According to LDA, neutral In on the As site (InAs) (site 1 of 5) in ordered In0.375Ga0.625As [Amm2] (periodic cell with 32 atoms) has an average nearest-neighbor outward relaxation at the defect site of 0.099 Å and a largest displacement of a host atom of 0.155 Å. According to SCAN, neutral Si on the Ge site (SiGe) (next to 2 Ge and 2 Si) in ordered Ge0.75Si0.25 [Imm2] (32-atom supercell, Ge-rich conditions) (remark: doubtful: it includes the strain energy of another functional's geometry) has a formation energy E_f of -0.14 eV. According to PET-MAD-S 1.6 (machine-learned potential), Li2 N8 Pt3 S1 [R-3m] has a formation energy from the elements of 0.66 eV atom⁻¹. At the PBE+D3 level, a neutral missing Sn atom (VSn) in Ge2 N4 Sn1 [P21/m] (periodic cell with 28 atoms) (remark: doubtful) shows a calculated widest band gap in the vicinity of the Fermi level of 0.311 eV. According to PW91, a free-standing 2D crystal of Mo1 Se1 Te1 [P3m1] (thickness 1 layer) (remark: doubtful) has an ionization energy of 5.44 eV. According to LDA, a free-standing 2D crystal of alpha-SnO [P4/nmm] (3-layer-thick film) has an E_vac − E_CBM of 4.02 eV. In experiments on SnO (P4/nmm), the electron affinity is 3.8 eV (printed film about 4 nm thick, UPS). At the r2SCAN level, ordered Sn0.5Si0.25Ge0.25O2 [Immm] shows a lattice parameter a of 6.002 Å, a unit-cell parameter b of 6.352 Å and a lattice parameter c of 6.481 Å. According to PBEsol, neutral N at an interstitial site (N_i) in Au2 Cu1 [P-3m1] (periodic cell with 27 atoms) (remark: doubtful) has a DOS near EF (about ±0.4 eV) of 0.364 states/eV per atom.